Computed values

Formula	Space group	Case	Functional	Remark	Result
Si	Fd-3m	Ga on Si's site at the 90° Shockley partial, Burgers vector 1/6⟨112⟩, line along ⟨110⟩, glide plane (111), core structure: glide set, with the single-period reconstruction, one defect per 15.4 Å of line	DFT (r2SCAN)	this method missed its lab check	defect–dislocation binding energy for q = -1, positive for attraction 0.35 eV
dimerized (100) face of Si<sub>0.5</sub>Ge<sub>0.5</sub> (2×1 reconstruction, every dimer atom singly H-terminated)	-	AsH3 adsorbed, 1.22 nm² of surface per supercell	r²SCAN+rVV10	one random arrangement of the alloy	supercell dipole moment change due to adsorption, positive when the positive end points to the vacuum 0.03 e Å; ZPE correction to the adsorption energy 0.03 eV; molar entropy of adsorption (harmonic) at 250 °C and 1 bar -118 J/(mol K)